Ga$_2$MnSe$_4$ (space group P$\bar{4}$2m) was studied in r²SCAN+rVV10, where its total magnetic moment per atom equals 0.00 Bohr magnetons per atom.